Fe1 Ga1 Mn2 Pt4 [I4/mmm] was studied in r²SCAN, where its theoretical VBM–CBM gap equals 0.0 eV.
As1 Lu1 O6 Sr2 [C2/m] was studied in r²SCAN, where its theoretical density equals 6.86 g/cm³, its energy above the convex hull of competing phases equals 51 meV atom⁻¹ and its cohesive energy E$_c$ equals 5.64 eV/atom.
Within HSE06, Cs3 I9 Zr2 [P6$_3$/mmc] is found to have a theoretical smallest direct gap of 1.35 eV.
Ca2CdP2 [Cmc21] was studied in r2SCAN+rVV10, where its ΔE$_f$ equals -1.1 eV/atom.